{"formula": "amorphous In0.43Sn0.31Mg0.26O1.525", "xc": "r²SCAN+rVV10", "remark": "a learned potential made the glass", "density [g cm⁻³]": 6.107, "modulus of elasticity in tension [GPa]": 117, "average cation CN": 5.54, "average bond distance [angstrom]": 2.108, "energy of formation ΔEf [eV/atom]": -2.01}
{"formula": "amorphous Nb70La16Si14 oxide", "xc": "r²SCAN+rVV10", "remark": "a learned potential made the glass", "density [g cm⁻³]": 4.557, "modulus of elasticity in tension [GPa]": 68.0, "average cation CN": 5.75, "average bond distance [angstrom]": 2.047, "energy of formation ΔEf [eV/atom]": -3.01}
{"formula": "amorphous Zr57Al33Hf10 oxide", "xc": "r²SCAN+rVV10", "remark": "a learned potential made the glass", "density [g cm⁻³]": 5.330, "modulus of elasticity in tension [GPa]": 144, "average cation CN": 5.89, "average bond distance [angstrom]": 2.048, "energy of formation ΔEf [eV/atom]": -3.53}
{"formula": "amorphous S31Sb5Te64", "xc": "r²SCAN+rVV10", "remark": "a learned potential made the glass", "density [g cm⁻³]": 4.970, "modulus of elasticity in tension [GPa]": 18.7, "average number of nearest neighbors per atom": 2.26, "average bond distance [angstrom]": 2.649, "energy of formation ΔEf [eV/atom]": 0.101}